amorphous Si3N4 with 4.3 NH2 and 4.3 NH per nm², reaction N-H* + MoCl5 → N-MoCl4* + HCl at a full inhibitor layer of octylphosphonic acid (bound by OctPO3H2 + NH2* → PC8H18O3* + NH3; 4.3 per nm²), less one molecule per cell,, 1.16 nm² cell / optB88-vdW//r2SCAN+rVV10 (remark: not checked against measurements; its edge-sharing tetrahedra may be unusually reactive; one patch of a glass that a learned potential made; the reference layer relaxed to a lower form; the slab has a lower form) / reaction energy to the fully separated products, referenced to the separated reactants: 2.11 eV
gas-phase reaction Y(NiPr2)3 → YH(NiPr2)2 + iPrN=CMe2 / transition-state theory on ωB97M(2)//PBE0-D3(BJ) (remark: not checked against measurements; the saddle lies below the separated products) / log10 of the high-pressure-limit rate constant in s⁻¹ at 200 °C: 1.6 / log10 of the high-pressure-limit rate constant in s⁻¹ at 300 °C: 4.0 / log10 of the high-pressure-limit rate constant in s⁻¹ at 400 °C: 5.5
additional F atom in a-Ta2N, in one cell, at the highest saddle of the easiest endless path, with nearby atoms Ta 2.08, Ta 2.10, Ta 2.12, N 2.38, Ta 2.54 Å away / r2SCAN (remark: a learned potential made the glass; no mode is imaginary here, as the unstable one also moves the host) / vibration frequency of the softest of the three fluorine modes in a static host: 85 cm⁻¹ / second-highest of the three vibrational frequencies of F in the frozen host: 475 cm⁻¹ / ν_max of the three F modes (host fixed): 555 cm⁻¹
H-free amorphous silicon oxycarbide with 9 at.% C (Si42C10O64 model), one Cl2 molecule / rev-vdW-DF2 on r2SCAN+rVV10 geometries (remark: not checked against measurements; the glass is a bond-switching model; for the intact gas, which may also react with the glass; may be too low, as a cell with no path isn't counted; in some cells the top is approximate, as no saddle converged) / energy barrier for permeation from the gas phase to the highest saddle point on the most favourable path through the glass, median across 4 simulation cells: 0.96 eV / median E_a for diffusion (highest transition state on the easiest route through the glass vs. the most stable site, n = 4 cells): 1.56 eV